scandium aluminate perovskite, ion: H, by: interstitial, directions: 1 by r2SCAN (on a learned potential's structures, which DFT didn't relax again where its forces were small, with any size correction from that potential's own relaxations) -> E_m(H_i) 0.54 eV